DFT results

Ga2BaB2O7 (No. 63) by DFT-r2SCAN => magnitude of the Ga quadrupole coupling constant 9.48 MHz, highest NQR transition frequency for Ga 4.86 MHz, principal component of the electric field gradient at the boron site 2.50 ×10²¹ V/m², B quadrupolar asymmetry parameter η_Q 0.37, magnitude of the B quadrupole coupling constant 2.46 MHz, highest NQR transition frequency for B 1.26 MHz
CaNTe (No. 14) by r²SCAN+rVV10 => magnitude of the N quadrupole coupling constant 4.98 MHz, highest NQR transition frequency for N 3.76 MHz, principal component of the electric field gradient at the tellurium site -1.02 ×10²¹ V/m², Te quadrupolar asymmetry parameter η_Q 0.72
CrNi2Pt8 (C2/m) by DFT-r2SCAN => magnitude of the Ni quadrupole coupling constant 18.0 MHz, highest NQR transition frequency for Ni 9.04 MHz
CsK2SbS4 (I-42m) by r²SCAN+rVV10 => magnitude of the K quadrupole coupling constant 5.00 MHz, highest NQR transition frequency for K 2.50 MHz, principal component of the electric field gradient at the antimony site 1.81 ×10²¹ V/m², Sb quadrupolar asymmetry parameter η_Q 0.00, magnitude of the Sb quadrupole coupling constant 23.8 MHz, highest NQR transition frequency for Sb 7.13 MHz
SnNbZr (No. 139) by DFT-r2SCAN => magnitude of the Nb quadrupole coupling constant 22.6 MHz, highest NQR transition frequency for Nb 3.68 MHz, principal component of the electric field gradient at the tin site -3.22 ×10²¹ V/m², Sn quadrupolar asymmetry parameter η_Q 0.00
V2Mo2Al (C2/m) by DFT-r2SCAN => magnitude of the Mo quadrupole coupling constant 1.84 MHz, highest NQR transition frequency for Mo 0.550 MHz, principal component of the electric field gradient at the aluminum site 1.53 ×10²¹ V/m², Al quadrupolar asymmetry parameter η_Q 0.35, magnitude of the Al quadrupole coupling constant 5.43 MHz, highest NQR transition frequency for Al 1.59 MHz
MoOI2 (C2/m) by r²SCAN+U+rVV10 => magnitude of the O quadrupole coupling constant 0.757 MHz, highest NQR transition frequency for O 0.219 MHz
Ca2Ru2Ge2C (C2/m) by DFT-r2SCAN => magnitude of the Ru quadrupole coupling constant 23.9 MHz, highest NQR transition frequency for Ru 6.80 MHz, principal component of the electric field gradient at the germanium site 10.1 ×10²¹ V/m², Ge quadrupolar asymmetry parameter η_Q 0.63, magnitude of the Ge quadrupole coupling constant 47.9 MHz, highest NQR transition frequency for Ge 7.72 MHz
Ti2Ta6V (C2/m) by DFT-r2SCAN => magnitude of the V quadrupole coupling constant 1.11 MHz, highest NQR transition frequency for V 0.219 MHz
V3TiSe8 (No. 166) by r²SCAN+rVV10 => magnitude of the V quadrupole coupling constant 4.81 MHz, highest NQR transition frequency for V 1.00 MHz
GaNi2Ca2 (No. 71) by DFT-r2SCAN => magnitude of the Ni quadrupole coupling constant 17.5 MHz, highest NQR transition frequency for Ni 8.81 MHz, principal component of the electric field gradient at the gallium site 8.23 ×10²¹ V/m², Ga quadrupolar asymmetry parameter η_Q 0.44, magnitude of the Ga quadrupole coupling constant 34.0 MHz, highest NQR transition frequency for Ga 17.6 MHz
TlAs4O6I (No. 191) by r²SCAN+rVV10 => magnitude of the I quadrupole coupling constant 63.2 MHz, highest NQR transition frequency for I 18.9 MHz
Ca2Rb3I2Cl5 (No. 139) by r²SCAN+rVV10 => magnitude of the I quadrupole coupling constant 87.4 MHz, highest NQR transition frequency for I 26.2 MHz
Sn2PdLaCa (No. 12) by DFT-r2SCAN => magnitude of the La quadrupole coupling constant 25.7 MHz, highest NQR transition frequency for La 5.50 MHz, principal component of the electric field gradient at the palladium site 6.44 ×10²¹ V/m², Pd quadrupolar asymmetry parameter η_Q 0.02, magnitude of the Pd quadrupole coupling constant 103 MHz, highest NQR transition frequency for Pd 30.8 MHz
NdSI (No. 166) by r²SCAN+rVV10 => magnitude of the I quadrupole coupling constant 48.2 MHz, highest NQR transition frequency for I 14.5 MHz
CuZrP (No. 187) by DFT-r2SCAN => magnitude of the Cu quadrupole coupling constant 11.8 MHz, highest NQR transition frequency for Cu 5.88 MHz, principal component of the electric field gradient at the phosphorus site -1.17 ×10²¹ V/m², P quadrupolar asymmetry parameter η_Q 0.00